Calculated properties

| Formula | Symmetry | System | Theory | Remark | Result |
|---|---|---|---|---|---|
| Pb₂CGe | P4̄m2 | - | PBE | - | cell volume per atom 26.1 Å^3/atom |
| ZrTaNb₂N₄ | P3m1 | - | AM05 | - | DOS near E_F (about ±0.2 eV) 0.201 states/eV per atom |
| MgZn₂O₃ | P6₃mc | - | PBE0 | doubtful: it includes the strain energy of another functional's geometry | total energy with respect to the P3m1 configuration with 17% unlike-atom pairs -2.090 meV atom⁻¹ |
| HfGeSi₂O₈ | Immm | keeping the HfSnSi₂O₈ lattice | PBEsol | - | calculated VBM–CBM gap 1.83 eV |